Calculated properties

When monoclinic C10H10N2O4 in P21/c, #14 is calculated with r2SCAN+rVV10, the principal component of the electric field gradient at the nitrogen site is -8.64 ×10²¹ V/m², the EFG asymmetry parameter η at the N site is 0.29, the magnitude of the N quadrupole coupling constant is 4.27 MHz and the highest pure quadrupole resonance frequency of nitrogen is 3.51 MHz.
We ran DFT (r2SCAN) on monoclinic La2RhPdZn intermetallic in P21/m, #11 and found that its formation energy from the elements is -0.7 eV atom⁻¹.
We ran DFT (r2SCAN) on tetragonal LaFe4Sn6 intermetallic in I-42m, #121 and found that its principal component of the electric field gradient at the lanthanum site is 7.00 ×10²¹ V/m², its EFG asymmetry parameter η at the La site is 0.00, its magnitude of the La quadrupole coupling constant is 34.8 MHz, its highest pure quadrupole resonance frequency of lanthanum is 7.47 MHz, its principal component of the electric field gradient at the iron site is -4.81 ×10²¹ V/m² and its EFG asymmetry parameter η at the Fe site is 0.31.
We ran DFT (r2SCAN) on hexagonal Ti6IrSn2 intermetallic in P-62m, #189 and found that its DOS(EF) is 0.48 per eV per atom.
When monoclinic Mg2CdTe3 (magnesium cadmium telluride) in Cc, #9 is calculated with r2SCAN+rVV10, the hydrostatic pressure coefficient of the energy gap is 106 meV/GPa, the calculated band-gap deformation potential dE_g/d ln V is -4.21 eV, the calculated direct-gap volume deformation potential aV is -4.21 eV and the bulk modulus of elasticity is 39.8 GPa.
When La6PdGa2 in P-62m is calculated with DFT (r2SCAN), the imaginary dielectric function ε2 (interband only) at 0.5 eV is 123, the imaginary dielectric function ε2 (interband only) at 0.75 eV is 65, the imaginary dielectric function ε2 (interband only) at 1 eV is 46, the imaginary dielectric function ε2 (interband only) at 1.25 eV is 37, the imaginary dielectric function ε2 (interband only) at 1.5 eV is 30 and the imaginary dielectric function ε2 (interband only) at 2 eV is 19.
We ran DFT (r2SCAN) on the 99Ru Mössbauer spectrum of Ta3Ru4Ge in Pmmm and found that its average Mössbauer isomer shift (IS) referenced to ruthenium metal is -0.17 mm/s.
We ran DFT (r2SCAN) on trigonal BaMgIn2Ga2 intermetallic in P-3m1, #164 and found that its partial DOS of Ba 5d states at EF per eV and Ba atom is 0.74, its partial DOS of In 5s states at EF per eV and In atom is 0.086, its partial DOS of In 5p states at EF per eV and In atom is 0.37, its partial DOS of Ga 4s states at EF per eV and Ga atom is 0.081 and its partial DOS of Ga 4p states at EF per eV and Ga atom is 0.47.